DFT results

bare Ge(100), with buckled dimers (p(2×2)), C atom (bonded to 3 H and C) of intact adsorbed EtCOOH, coverage 0.78 per nm² by r²SCAN on r²SCAN+rVV10 geometries -> ground-state q_Bader(C) 0.02 e, final-state partial charge on C from Bader analysis, including the charge of the core hole -1.11 e, change in adsorbate Bader electron population from the ground state to the core-hole state (overestimates electron transfer) 0.15
4H-SiC [P63mc], interstitial Au, 4H polytype, charge +1, on the Si site with 4 C at 1.89 to 1.90 Å, atom: C with 3 Si at 1.80 to 1.82 Å and 1 Au at 2.05 Å, 2.1 Å from the defect by r2SCAN -> C Bader charge q (ground state) -2.37 e, C Bader charge variation ΔQ with respect to the perfect lattice 0.36 e